Formula; Space group; Method; Result
cubic Fr2KEuBr6; Fm-3m; r2SCAN+rVV10; "nearest-neighbour Eu–Br distance 2.82 Å; nearest-neighbour K–Br distance 3.06 Å; nearest-neighbour Fr–Br distance 4.16 Å"
monoclinic MgNb2V2O8; C2; r2SCAN+U; "nearest-neighbour Nb–O distance 1.86 Å; nearest-neighbour Mg–O distance 1.98 Å; nearest-neighbour V–O distance 2.05 Å"